First-principles data

crystal  symmetry  case  theory  remark  result
dissociation of POBr2 into POBr and Br in the gas phase  -  -  PBE0-D3(BJ)//ωB97X-D3(BJ)  not checked against measurements  BDE at 0 K 1.33 eV
the reaction C2H2* → 2 CH* on Mo/Si-terminated tetragonal MoSi2(110)  -  -  RPBE//rev-vdW-DF2  -  barrier height from the adsorbed reactant to the transition state 1.74 eV; TS energy vs. gas-phase reactant -0.66 eV
otherwise bare Si(001)-(2×1) strained −1.5% in plane  -  reaction PH2* → PH* + H* (decomposition of an adsorbed fragment; the group's H moves to a surface Si atom that is two bonds from its site, and its P atom bonds to a surface Si atom that is two bonds from its site) at the two atoms of one dimer (Si-PH2 and Si-H), 2.29 nm² supercell  r2SCAN+rVV10  a bare dimer is flat rather than buckled in some state  length of the newly formed H-Si bond in the product 1.49 Å; length of the newly formed P-Si bond in the product 2.38 Å
adsorbed Si3H8 on Ni/Si-terminated NiSi(111)  -  -  rev-vdW-DF2  this method missed its lab check on binding energies; some starts fell apart, so it may be short-lived  G_ads (harmonic), 10 Pa, 200 °C 0.63 eV; G_ads (harmonic), 10 Pa, 300 °C 0.87 eV; G_ads (harmonic), 10 Pa, 400 °C 1.12 eV
monoclinic Al8Mo3  C2/m, No. 12  antisite Al on the Mo sublattice (Al_Mo), Mo site with multiplicity 2 and Wyckoff letter a, axes chosen so that β = 101°  PBEsol + defect scattering theory  not checked against measurements; only the initial slope, as a whole at.% may add far less; may not be converged with the cell's size  average residual resistivity per at.% over crystal directions, dilute limit 17600 μΩ cm per at.%
w-Al0.67Sc0.33N(0001) capacitor (Pt(110) electrodes, shorted, V = 0)  -  8 cation planes thick, ordered alloy with zigzag chains of the rarer cation, fcc Pt strained to fit the film, abrupt single-domain model, at the interface that the polarization points away from  r2SCAN+rVV10  not checked against measurements; the electrode is strained by up to 6.5%  interfacial separation (outermost film cations to first electrode plane) 2.40 Å; interface-plane rumpling on the electrode side 0.17 Å; areal charge density σ of the nearer electrode half from Bader analysis 0.66 e/nm²; average atoms-in-molecules (AIM) charge q(N) of the film's outermost nitrogen -1.83 e; largest outward offset of the film's N from its terminal cation layer 0.59 Å
Ti-substituted wurtzite Al0.75Sc0.25N (cation-site fraction 12.5%) with compensating cation vacancies (cation-site fraction 4.17%)  -  no applied stress, one SQS realization with cell contents Al28Sc12Ti6N48, uniformly poled (one domain)  r2SCAN+rVV10  not checked against measurements  elastic constant C11 296 GPa; elastic constant C12 162 GPa; elastic constant C13 128 GPa; elastic constant C33 157 GPa; elastic constant C44 113 GPa
clean ruthenium (0001) surface  -  reaction Ru(tmm)(CO)3 → Ru(tmm)(CO)2* + CO* (Ru(tmm)(CO)3 = tricarbonyl(trimethylenemethane)ruthenium) at a full inhibitor layer of butylphosphonic acid (bound by BuPO3H2 → PC4H10O3* + ½ H2; 5.7 per nm²), less one molecule per cell,, in-plane cell area 1.57 nm², pressure of the gas 10 Pa  transition-state theory on optB88-vdW//r2SCAN+rVV10  not checked against measurements; from a constrained structure, not a true saddle; the final products' energy is unknown; the inhibitors move aside, over an unknown barrier; the reference layer relaxed to a lower form; with estimated vibrations  log10 of the net rate per site in s⁻¹ at 150 °C, for this reaction in the absence of competing ones -39.7; log10 of the net rate per site in s⁻¹ at 250 °C, for this reaction in the absence of competing ones -32.3; log10 of the net rate per site in s⁻¹ at 350 °C, for this reaction in the absence of competing ones -27.3
beta-Si3N4  P63/m  C on Si's site next to a vacancy of N, charge +3, on the N site with 3 Si at 1.73 Å, atom: Si with 3 N at 1.65 to 1.66 Å, 2.4 Å from the defect  HSE06 ΔSCF on r2SCAN geometries  such values missed their lab check; the frozen core may make Si's shifts 10 to 20% too large  Si 2p BE shift vs. pristine crystal 2.18 eV
amorphous In-Ga-Zn oxide (In:Ga:Zn = 3:1:2)  -  In atom (bonded to 6 O; 3.53 Å from the defect) at an O vacancy (charge +2; the missing O was bonded to 3 In and 1 Zn; nearest metals In at 2.4 Å, In at 2.5 Å, In at 2.6 Å, Zn at 2.8 Å and In at 3.5 Å)  HSE06 on r2SCAN geometries  such values missed their lab check, which had only other elements; a learned potential made the glass  ¹¹⁵In nuclear quadrupole coupling constant (C_Q) 200 MHz
gas-phase protolysis Al(CH3CH(CH3)O)(CH3)2 + HCl → Al(CH3)2Cl + CH3CH(CH3)OH  -  -  r2SCAN-D4//ωB97X-D3(BJ)  -  enthalpy change from reactants to products at 298 K -27.9 kJ/mol
a free-standing (100) film of 12 cation layers cut from rock salt (Fm-3m) GaN  -  bare  r2SCAN+rVV10  not checked against measurements  cation sublattice layer spacing L1–L2 (L1 at the surface, both faces averaged) 2.054 Å; cation sublattice layer spacing L2–L3 (L1 at the surface, both faces averaged) 2.117 Å; cation sublattice layer spacing L3–L4 (L1 at the surface, both faces averaged) 2.105 Å; cation sublattice layer spacing L4–L5 (L1 at the surface, both faces averaged) 2.106 Å; cation sublattice layer spacing L5–L6 (L1 at the surface, both faces averaged) 2.107 Å; cation sublattice layer spacing L6–L7 (L1 at the surface, both faces averaged) 2.106 Å
one adsorbed Cu atom at a step along the close-packed direction of Cu(100) with an alternating Cu–Sb edge  -  -  RPBE  the adatom is metastable, as it's lower once it enters or rearranges the surface; the added element's arrangement is assumed  E(step foot) − E(terrace) -0.193 eV
substrate-free HfO2 film 4 cation layers thick, cut parallel to the (111) plane of the monoclinic P21/c crystal  -  without adsorbed species  r2SCAN+rVV10  the same calculation in HSE06 missed its lab check; the k-mesh can miss a band edge  average bulk-referenced IP of the two surfaces 7.38 eV
amorphous In-Ga-Zn oxide (In:Ga:Zn = 1:3:2)  -  Ga atom (neighbours O at 1.85, 1.86 and 1.87 Å; H at 1.57 Å; nearest metal Ga at 3.03 Å; 1.57 Å from the defect) at interstitial H (charge -1; as H on metal; nearest metals Ga at 1.6 Å, Ga at 2.4 Å, Zn at 2.4 Å, Ga at 2.8 Å and Zn at 2.9 Å)  LAK on r2SCAN geometries  such values missed their lab check; a learned potential made the glass; usually not the lowest form at this charge; includes a lasting rearrangement of the glass  ⁷¹Ga quadrupolar coupling constant C_Q -18.2 MHz; EFG asymmetry parameter η 0.63
gas-phase ion-pair formation e⁻ + TiCl3(OPh) → TiCl3⁻ + OPh⁺ + e⁻  -  -  PBE0-D3(BJ)//ωB97X-D3(BJ)  not checked against measurements  reaction threshold energy from thermochemistry at 0 K 9.84 eV
the gas-phase dissociative electron attachment e⁻ + SeOBr2 → SeOBr + Br⁻  -  -  ωB97M-V//ωB97X-D3(BJ)  not checked against measurements  reaction threshold energy from thermochemistry at 0 K -1.71 eV
NH-covered TiN(111) with one group on every site that the next nitrogen layer would occupy  -  reaction N-H* + MoO2Cl2 → N-MoOCl2(OH)*, surface cell area 0.93 nm²  rev-vdW-DF2//r2SCAN+rVV10  not checked against measurements  ΔE_rxn (separated reactants → adsorbed products, surface annealed) -1.08 eV
h-boron nitride  P63/mmc, No. 194  Be substituting for B (Be_B)  r2SCAN+rVV10  -  nearest-neighbor Be-N distance (charge state 0) 1.52 Å; beryllium displacement from the lattice site in the 0 charge state 0.03 Å
non-crystalline In–Ga–Zn oxide with [In]:[Ga]:[Zn] = 4:2:3  -  O atom (bonded to 3 In; to 4 In without the defect; 2.15 Å from the defect) at interstitial H (charge -1; as a hydroxyl; nearest metals Zn at 2.4 Å, In at 2.6 Å, In at 2.6 Å, In at 3.0 Å and In at 3.0 Å)  r2SCAN meta-GGA  not checked against measurements; a learned potential made the glass; it may ionize in a larger cell; metals trap two of the electrons, and in HSE06 such forms are almost never as stable as charge +1; includes a lasting rearrangement of the glass; without the cell's charged background, about 0.2 eV higher per unit of positive charge; with the core hole its sign may differ  initial-state oxygen 1s core-electron binding energy minus its mean value in the film without defects -0.64 eV; initial-state contribution to the O 1s binding energy shift, referenced to the same atom with no defect present -0.57 eV
elementary step Zn(C2H5)Cl* + * → Zn(C2H5)* + Cl* on Ir(111)  -  -  rev-vdW-DF2  -  length of the breaking Zn-Cl bond in the transition state 3.69 Å; absolute value of the transition-state imaginary frequency, frozen slab 52 cm^-1; net QTAIM charge on the adsorbate in the transition state 0.00 e; zero-point energy correction to the forward activation energy 0.00 eV
Mo(HF)NF2* → MoNF2* + HF* on the Mo/N-terminated β-Mo2N(001) surface  -  -  harmonic transition-state theory on rev-vdW-DF2  this method missed its lab check on barriers  log10 of the rate constant of the forward reaction in s⁻¹ at 200 °C 9.2; log10 of the rate constant of the forward reaction in s⁻¹ at 300 °C 9.9; log10 of the rate constant of the forward reaction in s⁻¹ at 400 °C 10.4
gaseous AlMe2Cl  -  name: chlorodimethylaluminium (DMAC)  ωB97M-V//ωB97X-D3(BJ)  -  change in cation energy upon geometry optimization from the neutral structure -0.60 eV
GaAs (space group F-43m) doped with 8.1×10²⁰ cm⁻³ Si occupying 3.7% of the Ga sublattice  -  neutral dopants arranged periodically, fixed undoped r2SCAN cell, without spin-orbit interaction  HSE06 on r2SCAN geometries  this method missed its lab check  theoretical shift in band-gap energy when the undoped host is given as many electrons, balanced by a uniform positive background charge -0.040 eV
two-atom system of uncharged He and Al in free space  -  state: lowest found, energy reference: free atoms  scalar-relativistic LDA  not checked against measurements  pair interaction energy at an interatomic distance of 0.6 Å 65.32 eV; pair interaction energy at an interatomic distance of 0.7 Å 40.12 eV; pair interaction energy at an interatomic distance of 0.8 Å 24.78 eV; pair interaction energy at an interatomic distance of 0.9 Å 15.47 eV; pair interaction energy at an interatomic distance of 1 Å 9.798 eV; pair interaction energy at an interatomic distance of 1.1 Å 6.328 eV
low-density amorphous SiO2  -  one Ar atom, lowest-energy solute site in one amorphous cell, centred 3.35 Å from the nearest atom of the solute-free host, minimum solute–host separation r(Ar–O) = 3.36 Å  r2SCAN+rVV10  not checked against measurements; the glass is a bond-switching model  binding energy of the dissolved species in the host (free gas as zero, negative if bound) -0.23 eV; change in zero-point energy on dissolution 0.01 eV
amorphous InGaZnO4  -  O atom (bonded to 2 In and 1 Zn; 3.34 Å from the defect) at an O vacancy holding two H (charge 0; as one H on metal and a hydroxyl; the missing O was bonded to 3 In; nearest metals In at 2.0 Å, In at 2.1 Å, In at 2.3 Å, Zn at 3.0 Å and Zn at 3.2 Å)  r2SCAN meta-GGA  not checked against measurements; a learned potential made the glass; it may ionize in a larger cell; includes a lasting rearrangement of the glass; with the core hole its sign may differ  initial-state oxygen 1s core-electron binding energy minus its mean value in the film without defects -0.61 eV; initial-state contribution to the O 1s binding energy shift, referenced to the same atom with no defect present -0.10 eV
bixbyite indium sesquioxide  Ia-3, No. 206  Zn in an interstitial position (Zn_i), +2 charge state, 1 × 10²⁰ defects per cm³, excluding phonon scattering by free carriers  PBEsol (partly with r2SCAN force constants) + T-matrix and Boltzmann transport  the same calculation in r2SCAN missed its lab check on dopants that give free carriers; the defect's scattering is probably a little low  phonon heat conductivity at a temperature of 200 K 12.2 W/(m K); phonon heat conductivity at a temperature of 400 K 6.72 W/(m K); phonon heat conductivity at a temperature of 600 K 4.89 W/(m K)
aqueous Si–N bond cleavage in Si(NHSiH3)3-NH2 (Si3N4 cluster model) by H2O with the assistance of H2SO4  -  associative mechanism, 3 additional explicit waters, preformed etchant complex at 1 mol/L  ωB97M-V/SMD//B3LYP-D4  this method missed its lab check; ωB97M-V's Si-N barriers are far below those from measured etch rates  Gibbs energy of activation at 25 °C taken as the largest increase from the reactants or any preceding minimum 34.7 kJ/mol; log10 of the pseudo-first-order Eyring rate constant per bond in s⁻¹ at 25 °C and 1 mol/L preassociated etchant 6.7
two-atom system of uncharged He and Mn in free space  -  lowest electronic state found, unrestricted calculation  scalar-relativistic r2SCAN  -  expectation value of the S² operator with the atoms 1.2 Å apart 8.79; expectation value of the S² operator with the atoms 1.3 Å apart 8.80; expectation value of the S² operator with the atoms 1.4 Å apart 8.80; expectation value of the S² operator with the atoms 1.5 Å apart 8.80; expectation value of the S² operator with the atoms 1.6 Å apart 8.79; expectation value of the S² operator with the atoms 1.8 Å apart 8.79
gadolinium- and scandium-doped Pca2_1 ZrO2 with the two dopants on 6.25% and 6.25% of the cation sites respectively and 3.12% of the O sites vacant for charge compensation  -  cell relaxed to zero stress, single Zr28Gd2Sc2O62 SQS, all units switched together through Pbcm, oxygen penetrating the cation planes  DFT-LDA  not checked against measurements; a more distorted form of the stress-free polar phase is lower  ferroelectric switching energy barrier 136.5 meV per formula unit; ΔE between final and initial polarization states, E_final − E_initial, with dopants kept on their original sites -4.0 meV per formula unit; switched charge density along c divided by two (P_s) 71.4 μC cm⁻²
Ti3SiC2  P63/mmc  -  RPBE + Boltzmann transport  the same calculation in r2SCAN missed its lab check  phonon-limited electrical resistivity along a at 673 K 44.1 μΩ·cm; phonon-limited electrical resistivity along c at 673 K 60.7 μΩ·cm; direction-averaged phonon-limited resistivity at 673 K 48.5 μΩ·cm